Simulation summary

orthorhombic Nb7B2 (space group No. 51) | r2SCAN | net magnetic moment μ: 0.0 μ_B/atom